We ran DFT-r2SCAN on orthorhombic Y$_{6}$Ru$_{2}$Bi (Immm, orthorhombic) and found that its Drude plasma energy ħΩ_p is 1.65 eV, its root mean square (RMS) electron velocity on the Fermi surface is 2.02 ×10⁵ m/s, its product of electrical resistivity ρ and carrier mean free path λ is 40.9 ×10⁻¹⁶ Ω m², its ħω_p,min is 1.55 eV, its ħω_p (max) is 1.71 eV and its ρ × λ (best axis) is 34.7 ×10⁻¹⁶ Ω m².
When ScNb2Ga2 (P4/mbm) is calculated with DFT-r2SCAN, the Drude plasma energy ħΩ_p is 3.37 eV, the root mean square (RMS) electron velocity on the Fermi surface is 3.45 ×10⁵ m/s, the product of electrical resistivity ρ and carrier mean free path λ is 16.0 ×10⁻¹⁶ Ω m², the ħω_p,min is 2.61 eV, the ħω_p (max) is 4.53 eV and the ρ × λ (best axis) is 9.23 ×10⁻¹⁶ Ω m².
We ran r2SCAN+rVV10 on monoclinic La$_{6}$SbAs$_{3}$P$_{2}$ (C2/m, monoclinic) and found that its Drude plasma energy ħΩ_p is 0.62 eV, its root mean square (RMS) electron velocity on the Fermi surface is 3.36 ×10⁵ m/s, its product of electrical resistivity ρ and carrier mean free path λ is 459 ×10⁻¹⁶ Ω m², its ħω_p,min is 0.53 eV, its ħω_p (max) is 0.69 eV and its ρ × λ (best axis) is 373 ×10⁻¹⁶ Ω m².
When La4In2S (C2/m) is calculated with DFT-r2SCAN, the Drude plasma energy ħΩ_p is 1.91 eV, the root mean square (RMS) electron velocity on the Fermi surface is 2.33 ×10⁵ m/s, the product of electrical resistivity ρ and carrier mean free path λ is 33.3 ×10⁻¹⁶ Ω m², the ħω_p,min is 1.15 eV, the ħω_p (max) is 2.76 eV and the ρ × λ (best axis) is 16.8 ×10⁻¹⁶ Ω m².
We ran DFT-r2SCAN on monoclinic Ni$_{2}$GeS$_{3}$ (Cc, monoclinic) and found that its Drude plasma energy ħΩ_p is 1.89 eV, its root mean square (RMS) electron velocity on the Fermi surface is 1.90 ×10⁵ m/s, its product of electrical resistivity ρ and carrier mean free path λ is 28.6 ×10⁻¹⁶ Ω m², its ħω_p,min is 1.56 eV, its ħω_p (max) is 2.17 eV and its ρ × λ (best axis) is 22.4 ×10⁻¹⁶ Ω m².
We ran DFT-r2SCAN on hexagonal Nb$_{2}$BP (P6$_{3}$/mmc, hexagonal) and found that its Drude plasma energy ħΩ_p is 3.41 eV, its root mean square (RMS) electron velocity on the Fermi surface is 4.80 ×10⁵ m/s, its product of electrical resistivity ρ and carrier mean free path λ is 21.8 ×10⁻¹⁶ Ω m², its ħω_p,min is 2.90 eV, its ħω_p (max) is 4.26 eV and its ρ × λ (best axis) is 16.1 ×10⁻¹⁶ Ω m².
We ran DFT-r2SCAN on Ba2Mg4AgSn3 (P-4m2) and found that its Drude plasma energy ħΩ_p is 2.87 eV, its root mean square (RMS) electron velocity on the Fermi surface is 4.59 ×10⁵ m/s, its product of electrical resistivity ρ and carrier mean free path λ is 37.5 ×10⁻¹⁶ Ω m², its ħω_p,min is 1.81 eV, its ħω_p (max) is 3.27 eV and its ρ × λ (best axis) is 29.7 ×10⁻¹⁶ Ω m².
When Ba2Pd4Sb3P (P-4m2) is calculated with DFT-r2SCAN, the Drude plasma energy ħΩ_p is 3.94 eV, the root mean square (RMS) electron velocity on the Fermi surface is 4.98 ×10⁵ m/s, the product of electrical resistivity ρ and carrier mean free path λ is 18.1 ×10⁻¹⁶ Ω m², the ħω_p,min is 1.58 eV, the ħω_p (max) is 4.69 eV and the ρ × λ (best axis) is 12.9 ×10⁻¹⁶ Ω m².
We ran DFT-r2SCAN on trigonal LiTbCu$_{2}$P$_{2}$ (P$\bar{3}$m1, trigonal) and found that its Drude plasma energy ħΩ_p is 2.00 eV, its root mean square (RMS) electron velocity on the Fermi surface is 6.43 ×10⁵ m/s, its product of electrical resistivity ρ and carrier mean free path λ is 81.7 ×10⁻¹⁶ Ω m², its ħω_p,min is 1.92 eV, its ħω_p (max) is 2.15 eV and its ρ × λ (best axis) is 74.8 ×10⁻¹⁶ Ω m².
When tetragonal Y$_{2}$Ni$_{4}$ZnGa$_{3}$ (P$\bar{4}$m2, tetragonal) is calculated with DFT-r2SCAN, the Drude plasma energy ħΩ_p is 4.71 eV, the root mean square (RMS) electron velocity on the Fermi surface is 4.76 ×10⁵ m/s, the product of electrical resistivity ρ and carrier mean free path λ is 11.1 ×10⁻¹⁶ Ω m², the ħω_p,min is 3.93 eV, the ħω_p (max) is 5.06 eV and the ρ × λ (best axis) is 9.29 ×10⁻¹⁶ Ω m².
We ran DFT-r2SCAN on VMoRuPt (Pmmm) and found that its Drude plasma energy ħΩ_p is 6.80 eV, its root mean square (RMS) electron velocity on the Fermi surface is 5.90 ×10⁵ m/s, its product of electrical resistivity ρ and carrier mean free path λ is 6.61 ×10⁻¹⁶ Ω m², its ħω_p,min is 6.57 eV, its ħω_p (max) is 7.00 eV and its ρ × λ (best axis) is 5.78 ×10⁻¹⁶ Ω m².
When monoclinic Ca$_{3}$UZr$_{2}$N$_{6}$ (C2/m, monoclinic) is calculated with DFT-r2SCAN, the Drude plasma energy ħΩ_p is 2.52 eV, the root mean square (RMS) electron velocity on the Fermi surface is 3.62 ×10⁵ m/s, the product of electrical resistivity ρ and carrier mean free path λ is 29.2 ×10⁻¹⁶ Ω m², the ħω_p,min is 2.13 eV, the ħω_p (max) is 3.08 eV and the ρ × λ (best axis) is 21.7 ×10⁻¹⁶ Ω m².